rock-salt hafnium(IV) carbide(001) surface, 7.0 Å film
functional: PBEsol
remark: doubtful: it includes the strain energy of another functional's geometry
surface energy per unit area: 2.03 J/m^2
experimental value: HfC (phase not stated): mean surface energy = 2.13 J/m² (1723 K, multiphase equilibrium)

BaZn2As2 (space group Pnma), (010) surface, 8.4 Å film
functional: PET-OMat-S (machine-learned potential)
surface energy per unit area: 0.51 J/m^2

AuCuSn2(010) surface (space group Imm2, no. 44), 15.7 Å film
functional: PET-MAD-S 1.6 (machine-learned potential)
surface energy per unit area: 1.05 J/m^2

Mg2ZnO3(010) surface (space group Immm, no. 71), 6.3 Å film
functional: LDA
remark: doubtful: it includes the strain energy of another functional's geometry
surface energy per unit area: 1.16 J/m^2

CoNiGeSi(010) surface (space group P2_1/m, no. 11), 6.5 Å film
functional: RPBE
remark: doubtful: it includes the strain energy of another functional's geometry
surface energy per unit area: 1.72 J/m^2

W3Mo2(010) surface (space group Fmmm, no. 69), 6.7 Å film
functional: PBEsol
surface energy per unit area: 3.45 J/m^2

aluminum(III) oxide(11-20) surface (space group R3m, no. 160), 9.0 Å film
functional: LDA
remark: doubtful: it includes the strain energy of another functional's geometry
surface energy per unit area: 1.89 J/m^2
experimental value: Al2O3 (phase not stated): mean surface energy = 0.905 J/m² (polycrystal)

C54 TiSi2 (space group Fddd), (010) surface, 6.2 Å film
functional: PBE
surface energy per unit area: 1.84 J/m^2

layered LiTiO2 (space group R-3m), (11-20) surface, 5.8 Å film
functional: r²SCAN
surface energy per unit area: 1.85 J/m^2

WMo2(001) surface (space group Cmcm, no. 63), 6.7 Å film
functional: PBEsol
surface energy per unit area: 3.35 J/m^2

MoSi2-type Hf2Cu(001) surface, 11.2 Å film
functional: SevenNet-l3i5 (machine-learned potential)
surface energy per unit area: 1.66 J/m^2

In3Ga2P2As3(11-20) surface (space group R3m, no. 160), 6.2 Å film
functional: r²SCAN
surface energy per unit area: 0.70 J/m^2

SnGeSb2Te5(010) surface (space group Cm, no. 8), 9.3 Å film
functional: PET-OMat-S (machine-learned potential)
surface energy per unit area: 0.14 J/m^2

hcp elemental lead(0001) surface, 17.9 Å film
functional: PBEsol
surface energy per unit area: 0.37 J/m^2
experimental value: Pb (fcc, Fm-3m): mean surface energy = 0.61 J/m² (best value, extrapolated to 0 K)

hcp Ag (space group P63/mmc), (11-20) surface, 5.7 Å film
functional: EAM (force field)
surface energy per unit area: 1.01 J/m^2
experimental value: Ag (Fm-3m): mean surface energy = 1.14 J/m²

rutile-type zirconium(IV) oxide(100) surface, 12.3 Å film
functional: PBEsol
surface energy per unit area: 1.28 J/m^2
experimental value: ZrO2 (amorphous): mean surface energy = 0.5 J/m² (surface in air, drop solution calorimetry)

KNaH2(110) surface (space group P4/mmm, no. 123), 15.4 Å film
functional: optB88-vdW
surface energy per unit area: 0.21 J/m^2

AuLiGa(110) surface (space group F-43m, no. 216), 10.6 Å film
functional: PBEsol
surface energy per unit area: 0.71 J/m^2

chromium gallium carbide MAX phase(11-20) surface, 7.1 Å film
functional: PET-MAD-S 1.6 (machine-learned potential)
surface energy per unit area: 2.60 J/m^2

AlCu(11-20) surface (space group R-3m, no. 166), 5.5 Å film
functional: PET-OMAD-S (machine-learned potential)
surface energy per unit area: 1.39 J/m^2

MgScAlO4(11-20) surface (space group R3m, no. 160), 4.9 Å film
functional: SevenNet-l3i5 (machine-learned potential)
surface energy per unit area: 1.34 J/m^2

In3P2Sb (space group I-4m2), (100) surface, 6.6 Å film
functional: PBEsol
remark: doubtful: it includes the strain energy of another functional's geometry
surface energy per unit area: 0.58 J/m^2

Cd2ZnSSe2(100) surface (space group I-4m2, no. 119), 6.3 Å film
functional: r²SCAN
surface energy per unit area: 0.44 J/m^2

orthorhombic zirconium ruthenium phosphide(010) surface, 5.8 Å film
functional: vdW-DF-C09
remark: doubtful: it includes the strain energy of another functional's geometry
surface energy per unit area: 2.83 J/m^2